Computed values

monoclinic La$_{2}$GaSbTe$_{6}$ [Cm] was studied in HSE06+D3(BJ), where its E$_{f}$ equals -0.87 eV per atom.